r2SCAN-D4//ωB97X-D3(BJ) predicts that the dissociative (e,2e) reaction of gas-phase PtS yielding Pt⁺ and atomic S (remark: not checked against measurements; includes a large, rough spin-orbit shift) has a thermochemical threshold E<sub>th</sub>(0 K) of 13.69 eV.
r2SCAN-D4//ωB97X-D3(BJ) gives dissociative electron attachment to gas-phase PF<sub>2</sub>Cl yielding F⁻ and PFCl (remark: not checked against measurements) a thermochemical threshold E<sub>th</sub>(0 K) of 1.92 eV.
CCSD(T)//ωB97X-D3(BJ) gives Cl-atom loss on electron ionization of gaseous CH<sub>2</sub>ClBr (products: CH<sub>2</sub>Br⁺ + Cl + 2 e⁻) a thermochemical threshold E<sub>th</sub>(0 K) of 11.90 eV.
CCSD(T)//ωB97X-D3(BJ) predicts that the gas-phase dissociative ionization e⁻ + Si(iPr)F2 → Si(iPr)F + F⁺ + 2 e⁻ (remark: not checked against measurements) has a thermochemical threshold E<sub>th</sub>(0 K) of 22.54 eV.
B2GP-PLYP-D3(BJ)//ωB97X-D3(BJ) predicts that ion-pair production in the gas phase (e + SeO<sub>2</sub>Br → SeOBr⁺ + O⁻ + e) (remark: not checked against measurements) has a thermochemical threshold E<sub>th</sub>(0 K) of 10.29 eV.
ωB97M-V//ωB97X-D3(BJ) gives the gas-phase dissociative electron attachment e⁻ + SnMe3(NHtBu) → SnMe2(NHtBu) + CH3⁻ (remark: not checked against measurements) a thermochemical threshold E<sub>th</sub>(0 K) of 2.83 eV.
r2SCAN-D4//ωB97X-D3(BJ) predicts that ion-pair production in the gas phase (e + RhHCl → RhCl⁺ + H⁻ + e) (remark: not checked against measurements) has a thermochemical threshold E<sub>th</sub>(0 K) of 10.77 eV.
B2GP-PLYP-D3(BJ)//ωB97X-D3(BJ) gives the gas-phase ion-pair formation e⁻ + Mg(NH2)(OtBu) → Mg(NH2)⁻ + OtBu⁺ (rearranged) + e⁻ (remark: not checked against measurements) a thermochemical threshold E<sub>th</sub>(0 K) of 9.09 eV.